Simulation summary

MnCo (112̄0) surface (#187), film 6.1 angstroms in thickness by WC (remark: doubtful) -> density of states N(E) averaged over approximately EF ± 0.2 eV 1.956 states/eV per atom
Ni3Ti-type TiPd₃ (0001) surface, film 11.3 angstroms in thickness by DFT-PBE (remark: doubtful) -> density of states N(E) averaged over approximately EF ± 0.2 eV 0.307 states/eV per atom
RhCo₂ (101̄0) surface (#164), film 8.9 angstroms in thickness by DFT-PBEsol -> density of states N(E) averaged over approximately EF ± 0.2 eV 1.240 states/eV per atom, spin polarization near EF -27.28 %, maximum local spin moment 1.882 μB
NbBiCl (#156), two-dimensional structure, 3 monolayers by DFT (LDA) -> density of states N(E) averaged over approximately EF ± 0.2 eV 0.555 states/eV per atom